Simulation summary

Crystal; Case; Method; Remark; Result
reaction tmm* → CH2CCH2* + CH2* on Al-terminated NiAl(100); tmm: trimethylenemethane; optB88-vdW//rev-vdW-DF2; the same calculation in rev-vdW-DF2 missed its lab check; activation barrier relative to the adsorbed reactant 2.00 eV
decomposition of adsorbed SiClN(CH3)2 to adsorbed SiN(CH3)2 and adsorbed Cl on silicon-terminated HfSi(210) (indexed with b < c < a); -; optB88-vdW//rev-vdW-DF2; the same calculation in rev-vdW-DF2 missed its lab check; activation barrier relative to the adsorbed reactant 0.07 eV
the reaction Al(CH3)3* → Al(CH3)2* + CH3* on Al-terminated RuAl(100) precovered with 11.2 CO per nm²; 1.07 nm² cell; RPBE//rev-vdW-DF2; "it may split as it lands; the surface itself rearranges; the layer rearranges into a higher form than its reference, and a lower one may exist; the path may rise further; only an estimate, as no saddle converged; the reactant is unbound in this method, so this means little"; activation barrier relative to the adsorbed reactant 6.69 eV
reaction SiI3OCH(CH2N(CH3)2)(CH3)* → dmap* + SiI3* on Ni/Si-terminated NiSi(010) (axes b < a < c); dmap: 1-dimethylamino-2-propoxide; r2SCAN+rVV10//rev-vdW-DF2; "the same calculation in rev-vdW-DF2 missed its lab check; the surface itself rearranges; the path may rise further; it probably has a faster way to split; only an estimate, as no saddle converged"; activation barrier relative to the adsorbed reactant 0.30 eV
the reaction CHCC* → CH* + C2* on Al-terminated D023-ZrAl3(110); -; RPBE//rev-vdW-DF2; -; activation barrier relative to the adsorbed reactant 1.70 eV
reaction tmeda* → CH3N(CH2)CH2CH2N(CH3)CH3* + H* on Co/Si-terminated CoSi2(110); tmeda: tetramethylethylenediamine; RPBE//rev-vdW-DF2; the reactant is unbound in this method, so this means little; activation barrier relative to the adsorbed reactant 0.91 eV
CH3CH2I(ads) → C2H5(ads) + I(ads) on acetylacetonate-covered Ru(0001) (2.5 ligands/nm²); 1.59 nm² cell, acac: acetylacetonate; rev-vdW-DF2; this method missed its lab check on clean surfaces' barriers; "activation barrier relative to the adsorbed reactant 0.41 eV; activation energy of the reverse reaction from the separately adsorbed products 1.17 eV"
surface reaction AlH(CH3)2(ads) → Al(CH3)2(ads) + H(ads) on Al/Ir-terminated IrAl(110) initially covered with 7.8 Cl adatoms per nm²; surface cell area 1.02 nm²; r2SCAN+rVV10//rev-vdW-DF2; "the same calculation in rev-vdW-DF2 missed its lab check on clean surfaces' barriers; an adsorbed state may be short-lived; it may split as it lands; the saddle has no imaginary mode on a rigid slab; the layer rearranges into a higher form than its reference, and a lower one may exist; the saddle is mainly another motion than the bond's breaking; the top lies below the separated reactants or products"; activation barrier relative to the adsorbed reactant -0.18 eV
the reaction Al(acac)(CH3)* → Al(acac)* + CH3* on Rh(100); acac: acetylacetonate; RPBE//rev-vdW-DF2; -; activation barrier relative to the adsorbed reactant 0.90 eV
Cu(hfac)(cod)(ads) → Cu(cyclo[CCH2CH2CHCHCH2CH2CH])(hfac)(ads) + H(ads) on Al-terminated θ-CuAl2(001) bearing 3.8 C2H5 per square nanometre; 1.83 nm² cell, cod: 1,5-cyclooctadiene, hfac: hexafluoroacetylacetonate; r2SCAN+rVV10//rev-vdW-DF2; "the same calculation in rev-vdW-DF2 missed its lab check on clean surfaces' barriers; the layer rearranges into a higher form than its reference, and a lower one may exist; an adsorbed state may be short-lived; it may split as it lands; the barrier may be too high, as the path starts above the reactants' lowest state; the surface itself rearranges"; activation barrier relative to the adsorbed reactant 1.79 eV
reaction NiCp(NO)* → Ni(NO)* + (Cp)* on Si-terminated NiSi2(111) precovered with 7.8 Cl per nm²; surface cell area 1.15 nm²; r2SCAN+rVV10//rev-vdW-DF2; "the same calculation in rev-vdW-DF2 missed its lab check on clean surfaces' barriers; an adsorbed state may be short-lived; the surface itself rearranges; the layer rearranges into a higher form than its reference, and a lower one may exist; only an estimate, as no saddle converged"; activation barrier relative to the adsorbed reactant 1.20 eV
dissociation of adsorbed cyclo[C(O)CCHCHCHCH] into cyclo[C(O)CCCHCHCH]* and H* on Ir(100); -; optB88-vdW//rev-vdW-DF2; the same calculation in rev-vdW-DF2 missed its lab check; activation barrier relative to the adsorbed reactant 0.54 eV
MoO2I2* → MoO2I* + I* on Mo(110) already carrying 14.3 × 10¹⁴ Al adatoms/cm²; surface cell area 1.12 nm²; r2SCAN+rVV10//rev-vdW-DF2; "the same calculation in rev-vdW-DF2 missed its lab check on clean surfaces' barriers; it may split as it lands"; activation barrier relative to the adsorbed reactant 0.51 eV
reaction TiCpCl3* → TiCpCl2* + Cl* on Si-terminated C54-TiSi2(111) precovered with 17.6 Ti per nm²; surface cell area 1.36 nm²; rev-vdW-DF2; "this method missed its lab check on clean surfaces' barriers; the program warned about an electronic state; an adsorbed state may be short-lived; it may split as it lands"; activation barrier relative to the adsorbed reactant 0.10 eV
the reaction Hf(N(CH3)2)3(NH)* → Hf(N(CH3)2)2(NH)* + N(CH3)2* on Hf/N-terminated HfN(100); -; rev-vdW-DF2; this method missed its lab check; activation barrier relative to the adsorbed reactant 1.00 eV
dissociation of adsorbed SiCl2F2 into adsorbed SiCl2F and adsorbed F on the Si-terminated (021) surface of ZrSi2 (c < a < b setting); -; r2SCAN+rVV10//rev-vdW-DF2; "the same calculation in rev-vdW-DF2 missed its lab check; DFT didn't follow the whole path"; "activation barrier relative to the adsorbed reactant 0.57 eV; saddle-point energy with respect to the gaseous reactant 0.24 eV"
reaction Al(Me-amd)(C2H5)* → Al(Me-amd)* + C2H5* on Al/Cu-terminated η2-CuAl(001) (axes b < c < a); Me-amd: N,N'-dimethylacetamidinate; optB88-vdW//rev-vdW-DF2; "the same calculation in rev-vdW-DF2 missed its lab check; a much lower path may exist"; activation barrier relative to the adsorbed reactant 1.75 eV
surface reaction Al(CH3CH(CH2)CH3)3* -> Al(CH3CH(CH2)CH3)2* + CH3CH(CH2)CH3* on Al3Sc(111) terminated by both Al and Sc, precovered with 6.9 Cl per nm²; surface cell area 2.03 nm²; RPBE//rev-vdW-DF2; "the layer rearranges into a higher form than its reference, and a lower one may exist; the reactant is unbound in this method, so this means little"; activation barrier relative to the adsorbed reactant 0.89 eV
SiCl4(ads) → SiCl3(ads) + Cl(ads) on Si-terminated tetragonal MoSi2(112), C6H6-precovered at 1.8 nm⁻²; surface cell area 1.65 nm²; rev-vdW-DF2; this method missed its lab check on clean surfaces' barriers; "activation barrier relative to the adsorbed reactant 0.66 eV; saddle-point energy with respect to the gaseous reactant 0.11 eV"
the reaction SiH3Cl* → SiH2Cl* + H* on Co/Si-terminated CoSi(100) precovered with 1.3 iPr-amd per nm²; 1.56 nm² cell, iPr-amd: N,N'-diisopropylacetamidinate; optB88-vdW//rev-vdW-DF2; "the same calculation in rev-vdW-DF2 missed its lab check on clean surfaces' barriers; it may split as it lands"; activation barrier relative to the adsorbed reactant 0.31 eV
dissociation of adsorbed SiCl2 to adsorbed SiCl and Cl on Sc/Si-terminated ScSi(010) (unit cell with c < a < b); -; r2SCAN+rVV10//rev-vdW-DF2; "the same calculation in rev-vdW-DF2 missed its lab check; the saddle is mainly another motion than the bond's breaking"; "activation barrier relative to the adsorbed reactant 0.01 eV; saddle-point energy with respect to the gaseous reactant -3.42 eV"
SiH2F2(ads) → SiHF2(ads) + H(ads) on Si-terminated Mo5Si3(110); -; RPBE//rev-vdW-DF2; "the barrier may be too low, as DFT didn't follow the whole path; it probably has a faster way to split"; "activation barrier relative to the adsorbed reactant 0.02 eV; saddle-point energy with respect to the gaseous reactant -0.54 eV"
the reaction Mo(NH3)I2* → MoI2* + NH3* on Mo/N-terminated β-Mo2N(001); -; rev-vdW-DF2; "this method missed its lab check; the barrier may be far too high, as the path may not begin at the reactant's lowest pose"; activation barrier relative to the adsorbed reactant 0.69 eV
SiCl4* → SiCl3* + Cl* on Si-terminated tetragonal WSi2(112) with 4.8 Cl/nm² preadsorbed; surface cell area 1.24 nm²; optB88-vdW//rev-vdW-DF2; "the same calculation in rev-vdW-DF2 missed its lab check on clean surfaces' barriers; the barrier may be too high, as the path starts above the reactants' lowest state; the surface itself rearranges; the layer rearranges into a higher form than its reference, and a lower one may exist"; "activation barrier relative to the adsorbed reactant 1.61 eV; saddle-point energy with respect to the gaseous reactant 1.24 eV"
the reaction Ta(NH2)I4* → Ta(NH2)I3* + I* on N-terminated ε-TaN(10-11); -; r2SCAN+rVV10//rev-vdW-DF2; the same calculation in rev-vdW-DF2 missed its lab check; activation barrier relative to the adsorbed reactant 0.06 eV
CHCCHCHCHO(ads) → CHCCHCHCO(ads) + H(ads) on the Pt(111) surface; -; optB88-vdW//rev-vdW-DF2; the same calculation in rev-vdW-DF2 missed its lab check; "activation barrier relative to the adsorbed reactant 0.50 eV; saddle-point energy with respect to the gaseous reactant -2.54 eV"
elementary step Nb(CH3)3Cl2* → Nb(CH3)3Cl* + Cl* on NbSi2(10-12) (Si termination) with N(CH3)2 pre-adsorbed at 3.3 per nm²; surface cell area 1.53 nm²; optB88-vdW//rev-vdW-DF2; "the same calculation in rev-vdW-DF2 missed its lab check on clean surfaces' barriers; the layer rearranges into a higher form than its reference, and a lower one may exist; the surface itself rearranges; the search may have missed a lower arrangement of the layer"; activation barrier relative to the adsorbed reactant 0.12 eV